First-principles data

Crystal; Symmetry; Method; Reflectance dip wavelength [nm]; Reflectivity at the dip [%]
Y2AuAl6Si4; R-3m; r²SCAN; 480; 47
YMg4Ag2; Cmmm; r²SCAN; 480; 67
PuPtH6; R-3m; r²SCAN; 510; 11
Hf2RuRh; Pmma; r²SCAN; 450; 38
CrFe8; I4/mmm; r²SCAN; 390; 51
Co3NiSi8; Pm-3m; r²SCAN; 660; 22
Sr2CaPd3Bi4; P-4m2; r²SCAN+rVV10; 610; 35
B2 YCd; Pm-3m; r²SCAN; 410; 44
HfCo4Rh; F-43m; r²SCAN; 560; 53
ScPtP; P-6m2; r²SCAN; 610; 38
TiAgB; R3m; r²SCAN; 450; 35
Ce3YN4; Cmmm; r²SCAN; 440; 24
Sc2NbRu3; Cmmm; r²SCAN; 400; 52
Sr2AgSn3; Fmmm; r²SCAN; 420; 45
CaAu2Ge; Pnma; r²SCAN; 600; 42
La6SnP2Te3; C2/m; r²SCAN+rVV10; 650; 24
Sc2TiSnN; P4/mmm; r²SCAN; 480; 36
α-ThSi2-type LaSi2; I41/amd; r²SCAN; 440; 45
Mg4Cu2In3; C2/m; r²SCAN; 740; 70
W5As4; I4/m; r²SCAN; 410; 41
TaOs3Be8; P3m1; r²SCAN; 560; 50
YRu2IrB; P4/mmm; r²SCAN; 630; 39
Hf3TaAl2C2; P3m1; r²SCAN; 480; 41
TaNbSe4; P-6m2; r²SCAN+rVV10; 610; 30
VRh2Cu; Fm-3m; r²SCAN; 480; 68
Y2TiIr4Si3; P-4m2; r²SCAN; 500; 43
NbZn; P4/mmm; r²SCAN; 610; 48
Rh3IrGa4; P4/mmm; r²SCAN; 670; 44
ScIrIn; P-62m; r²SCAN; 670; 40
Sr3Ag2Sn4; C2/m; r²SCAN; 650; 39
BaAg2In2; I4/mmm; r²SCAN; 580; 58
Ba2Mg4AlGe3; P-4m2; r²SCAN; 630; 38